Calculated properties

According to HSE06 ΔSCF on r2SCAN+rVV10 geometries, a surface Zn atom (bonded to 2 O and F, and to F of the adsorbate; 2.6 Å below the adsorbate-free surface's top heavy atom) beside intact adsorbed MoF6 on wurtzite ZnO(10-10) bearing 11.9 F per nm² after fluorination (θ = 0.75 nm⁻²) (remark: its lab check passed, but had no case like this; the surface is metastable, as it has a lower form; partly dissociated, with a bond stretched by over 18%; at best metastable, as a reacted form is lower; a bond of the surface opens) has a Zn 2p3/2 core-level shift with respect to the substrate line of 0.99 eV. According to r2SCAN ΔSCF on r2SCAN+rVV10 geometries, a Zn atom (bonded to 4 O of the surface) of the adsorbed product of the step O-H* + O-ZnEt* → (O)2Zn* + C2H6 (earlier: ZnEt2 binds at O-H and loses Et as C2H6) on OH-covered β-Ga$_{2}$O$_{3}$(010) (terminal hydroxyl density 5.8 nm⁻², bridging hydroxyl density 5.8 nm⁻²) (θ = 0.73 nm⁻²) (remark: not checked against measurements; the product may have lower forms) has a ΔBE of Zn 2p3/2 vs. 2-fold C-coordinated Zn in gas-phase Zn(C2H5)2 of -1.39 eV, an initial-state part of the Zn 2p3/2 shift (relative to Zn bonded to 2 C in gaseous ZnEt2) of -0.95 eV and a final-state (screening) part of the Zn 2p3/2 shift (relative to Zn bonded to 2 C in gaseous ZnEt2) of -0.44 eV. At the RPBE ΔSCF on r2SCAN+rVV10 geometries level, a Zn atom (in CH3Zn; bonded to C, and to 3 Co of the surface) of reacted ZnMe2 (split into CH3Zn (on Co) and CH3 (on Co)) on bare Co(0001) (coverage 1.19 per nm²) (remark: not checked against measurements; other products may be lower) shows a core-level Zn 2p3/2 binding-energy shift (relative to Zn bonded to 2 C in gaseous ZnMe2, after adding the adsorbate-free surface's work function) of -2.66 eV.